r2SCAN run on chromium tetraboride [Immm, orthorhombic], neutral point defect V(Cr), Cr-rich growth conditions finished: defect formation energy = 5.30 eV
HSE06 run on Y3InO6 (21-34) surface [R-3, rhombohedral], top layer Y2O2, then O, from the bulk band edges finished: ionization potential = 6.20 eV
r²SCAN with HSE06 band edges run on CaMgB14 [Imma], interstitial H, in the growth that favours it most finished: formation energy with Fermi level at valence band top (charge +1) = -0.31 eV, formation energy with Fermi level at valence band top (charge 0) = 1.43 eV
r²SCAN with HSE06 band edges run on Mg2Si2AsP3 [C2, monoclinic], point defect As(P), Wyckoff 4c, x = 0.25, y = 0.26, z = 0.71, in the chemical potential limit that most favors the defect finished: formation energy with Fermi level in mid gap = 0.01 eV
r2SCAN run on α-tungsten disilicide, dilute limit of P doping (remark: it replaces Si; with a chemical potential of -0.46 eV for the replaced atom) finished: heat of solution from its element = 0.06 eV
r2SCAN run on GdMg3 (111) surface [Fm-3m, cubic], top layer a half-occupied layer of Mg, then Mg and Gd finished: tensile surface stress averaged over directions = 0.5 N/m
r2SCAN run on α-diplatinum silicide, dilute limit of Co doping (remark: it replaces Pt; with a chemical potential of -0.92 eV for the replaced atom) finished: heat of solution from its element = -0.07 eV
r²SCAN+rVV10 with HSE06 band edges run on MgHg4Se5 [I-4m2], Hg vacancy, site 4e at 0 0 0.2 (remark: further charges may be stable) finished: transition level above valence band (+4/+2) = 0.19 eV, transition level below conduction band (+4/+2) = 0.23 eV, transition level above valence band (+2/-2) = 0.28 eV, transition level below conduction band (+2/-2) = 0.14 eV
r2SCAN run on Zn0.5Mg0.5GeAs2 [I-42d], random alloy finished: volume = 23.6 Å³ per atom
r²SCAN+rVV10 run on V5Te8 (001) surface [C2/m, monoclinic], top layer Te, then Te and 2 V finished: work function = 5.38 eV
r²SCAN with HSE06 band edges run on wurtz-stannite copper cadmium tin sulfide, point defect Sn(Cu) (remark: further charges may be stable) finished: transition level above valence band (+2/+1) = 0.14 eV, transition level below conduction band (+2/+1) = 0.99 eV, transition level above valence band (+1/0) = 1.12 eV, transition level below conduction band (+1/0) = 0.01 eV
r²SCAN+rVV10 with HSE06 band edges run on Sm3Au3Bi4 [I-43d, cubic], point defect V(Bi), under the most favorable growth conditions for the defect finished: formation energy with Fermi level at valence band top (charge +3) = 1.69 eV, formation energy with Fermi level at valence band top (charge +1) = 1.66 eV, formation energy with Fermi level at valence band top (charge 0) = 2.16 eV, formation energy with Fermi level at valence band top (charge -1) = 2.73 eV, formation energy with Fermi level at valence band top (charge -2) = 3.55 eV, formation energy with Fermi level at valence band top (charge -3) = 4.43 eV
r2SCAN run on SrPt2ZnAl [I-4m2, tetragonal], Al–Zn exchange defect, charge: 0 finished: energy to exchange two nearby atoms = -0.15 eV
r²SCAN+rVV10 run on vanadium pentafluoride (001) surface [Pnma, orthorhombic], top layer F, then F and 2 F, from the bulk band edges finished: ionization potential = 10.58 eV
r2SCAN run on InGaZnO4 [P2/m], Zn on Ga's site next to a vacancy of Ga, an ordered alloy (remark: the host may rearrange around Zn_Ga–v_Ga(+2); Zn_Ga–v_Ga(+2) has rearranged away from the named sites; Zn_Ga–v_Ga(+1) can rearrange into a lower defect; the host may rearrange around Zn_Ga–v_Ga(+1)) finished: transition level above valence band (+2/+1) = -0.07 eV
r2SCAN run on Ti5CuSb3 (10-10) surface [P63/mcm, hexagonal], top layer Sb, then Ti finished: tensile surface stress averaged over directions = 2.7 N/m
r2SCAN run on ZrBi (001) surface [Cmcm, orthorhombic], top layer Bi, then Zr finished: surface energy = 1.02 J/m²
r²SCAN with HSE06 band edges run on zinc thiogallate [P-42m, tetragonal], point defect H(i), under the most favorable growth conditions for the defect finished: formation energy with Fermi level in mid gap = 1.19 eV
r²SCAN with HSE06 band edges run on boron carbide [Cm, monoclinic], point defect F(C), 2a site at (0.82, 0, 0.7) (remark: further charges may be stable) finished: transition level above valence band (+3/+1) = 0.07 eV, transition level below conduction band (+3/+1) = 3.73 eV, transition level above valence band (+1/-1) = 1.84 eV, transition level below conduction band (+1/-1) = 1.96 eV
r²SCAN+rVV10 run on GdTe2 [P4/nmm], (100) surface, ending in GdTe2 over GdTe2 finished: moment within spheres of topmost atoms (Gd) = 7.05 μB
r²SCAN+rVV10 run on Nb3Te4S2 [C2/m, monoclinic] finished: exfoliation energy = 23.9 meV/Å², exfoliation energy = 90 meV/atom, layer states at Fermi level = 0.37 per eV per atom, layer work function = 5.16 eV, layer net moment = 0.50 μB per formula unit
r²SCAN with HSE06 band edges run on cesium hexafluorohafnate [P-3m1, trigonal], point defect Sr(Cs) (remark: further charges may be stable) finished: unpaired electrons (charge +1) = 0.00, unpaired electrons (charge 0) = 1
r²SCAN+rVV10 with HSE06 band edges run on PbSnTe2 [R3m, rhombohedral], point defect V(Sn), under the most favorable growth conditions for the defect finished: formation energy with Fermi level at valence band top (charge 0) = 0.18 eV, formation energy with Fermi level at valence band top (charge -1) = 0.19 eV, formation energy with Fermi level at valence band top (charge -2) = 0.21 eV
r²SCAN+U run on 6H-Ba3CoSb2O9 (10-10) surface, top layer a half-occupied layer of Ba2Co2, then O finished: moment within spheres of topmost atoms (Co) = 2.36 μB